Simulation summary

Compound  Symmetry  System  Theory  Remark  Work function Φ [eV]
Cu4Pd  C2/m, monoclinic  (010) surface plane, 5.5 Å thick film  DFT (PBEsol)  -  4.80
Hf3Si2  P4/mbm, tetragonal  (100) surface plane, 7.0 Å thick film  HSE06 hybrid DFT  -  3.87
MnCrVGe  F-43m, cubic  (110) surface plane, 4.1 Å thick film  DFT (PBEsol)  doubtful  4.55
Zn2Ag2SrBa  P-3m1, trigonal  (11-20) surface plane, 4.6 Å thick film  optB88-vdW  -  2.58
Cr3Si4  I4/mmm, tetragonal  (110) surface plane, 10.7 Å thick film  DFT-LDA  -  4.71
Ga2PdRu  P4/mmm, tetragonal  (110) surface plane, 6.5 Å thick film  HSE06 hybrid DFT  -  4.73
MnFeNi2  Pmmm  (110) surface, 8.1 Å film  DFT (PBEsol)  not the ground state  4.84
Zr4N5  I4/m, tetragonal  (100) surface plane, 14.4 Å thick film  DFT (PBEsol)  -  2.47